[r²SCAN] Sc2Ga3 [Fdd2]: magnetic moment per atom = 0.0 μB per atom